{"compound": "C2Hf3N6Zr5", "space_group": "#6", "method": "DFT (LDA)", "remark": "doubtful: it includes the strain energy of another functional's geometry", "alloy formation enthalpy from the R-3m parent compounds Hf4CN3 and Zr4CN3 [meV/atom]": 6.014}
{"compound": "hexagonal close-packed Al", "system": "(10-10)-oriented surface, 12.3 Å thick layer", "method": "WC", "remark": "doubtful", "DOS within ~0.2 eV of E_F [states/eV per atom]": 0.427}